| Crystal | Space group | Theory | E_form [eV/atom] |
|---|---|---|---|
| Ag2HgZn2 | R-3m | r2SCAN+rVV10 | 0.02 |
| Sc2IrPt | Fm-3m | r²SCAN | -1.19 |
| zirconium sesquioxide (Zr₂O₃) | P4̄m2 | r²SCAN | -3.39 |
| Dy3Er3Pb2B2 | Pmmm | r²SCAN | -0.56 |
| Au₇Rb₄Cs₄Br | P4̄3m | r²SCAN | -0.52 |
| W₆BaBr₃Cl₁₁ | P1 | r²SCAN | -1.15 |
| AuPd₂Ra₂ | Cmcm | r²SCAN | -0.55 |
| AlGa₂Mn₅ | I4/mmm | r²SCAN | -0.20 |
| KNa4Ca4(AsO4)4F | I4/m | r²SCAN | -2.33 |
| BiAuO2 | Pnma | r²SCAN | -0.80 |
| Bi₂BaO₆ | P3̄1m | r2SCAN+rVV10 | -1.54 |
| LaAsF | Cmce | r²SCAN | -2.62 |
| Ga₄Zn₂Ba₃ | P6̄2m | r²SCAN | -0.44 |
| Sc2MgB6 | P6/mmm | r²SCAN | -0.67 |
| CuSbTe2 | C2/m | r2SCAN+rVV10 | -0.08 |
| Be₃MgSe₄ | P4̄3m | r2SCAN+rVV10 | -0.99 |